Simulation summary

MnSiN2 in Cm, -3% uniaxial strain along [001]; DFT (PBEsol); longest distance from Si to its first shell of neighbours 1.756 Å; mean transverse strain 0.664 %
Ga3AlO6 in Cm; r2SCAN meta-GGA (remark: doubtful: it includes the strain energy of another functional's geometry); formation energy -2.41 eV/atom